When interstitial hydrogen in amorphous gallium zinc oxide (Ga:Zn = 1:5) (150-atom model no. 7, E<sub>F</sub> = E<sub>CBM</sub>, chemical potential from ½H<sub>2</sub>) is calculated with r2SCAN meta-GGA (remark: a learned potential made the glass; not checked against measurements), the formation energy at the most stable site (charge +1) is -1.18 eV and the formation energy at the most stable site (charge -1, counting only the hydride at -1) is 0.54 eV.